Computed values

Formula	Theory	Remark	Standard deviation of the (+1/-1) charge transition level over sites [eV]	Site-to-site standard deviation of the +1/-1 thermodynamic transition level, allowing any energy-lowering hop in each charge state [eV]
interstitial H in amorphous Sn-Zn oxide (Sn:Zn = 1:1)	HSE06 (relaxed in HSE06)	a learned potential made the glass; not checked against measurements; the RPA puts such levels lower in energy; some of its traps are shallow in r2SCAN, and may ionise in a larger cell	0.26	0.25